| compound | space group | case | method | remark | result | expt. |
|---|---|---|---|---|---|---|
| Ca4GeI4 | C2/m | - | r²SCAN+rVV10 | - | volume 34.7 Å³/atom | - |
| CsLaMgTe3 | Cmcm | lithium at the magnesium position | r²SCAN, against HSE06's band edges | - | defect's acceptor level, above the valence-band top 0.58 eV; defect's deepest level, from the nearer band edge 0.58 eV; peak energy of the acceptor's emission 1.32 eV; defect's classical barrier to capture 0.62 eV | - |
| NiIrP6 | C2/m | - | r2SCAN meta-GGA | - | bulk modulus 147 GPa | - |
| ZnIn2GeN4 | P-4 | - | r2SCAN meta-GGA | - | volume 13.4 Å³/atom | - |
| lithium aluminum nitride (Li3AlN2) | Ia-3 | - | HSE06 hybrid DFT | - | calculated band gap 4.15 eV | band gap 4.4 eV (direct) |
| Be2GaPN4 | I-4 | - | HSE06 hybrid DFT | - | net moment 0.00 μB/atom | - |
| Ag2BiCuAl4O12 | Pmmm | - | r2SCAN meta-GGA | - | net moment 0.00 μB/atom | - |
| RbNaLi6Si8O20 | C2/m | - | HSE06 hybrid DFT | - | calculated least direct gap 6.17 eV | - |
| tetragonal antiperovskite Cr3AsN | - | - | r2SCAN meta-GGA | the magnetic order is undecided | net moment 0.21 μB/atom | - |
| Tm6MgSb2 | P-62m | - | r2SCAN meta-GGA | 4f moments left out; the magnetic order is undecided | largest atomic moment 0.16 μB; magnetisation 0.00 T; size of the spin polarisation at Fermi level 0.00 % | - |
| Mg2NiPt(111) surface | Fm-3m | - | r2SCAN meta-GGA | - | work function 3.89 eV | - |
| LiGdHg10Se4S8(1-10) surface | P1 | - | r²SCAN+rVV10 | - | surface energy 0.38 J/m2 | - |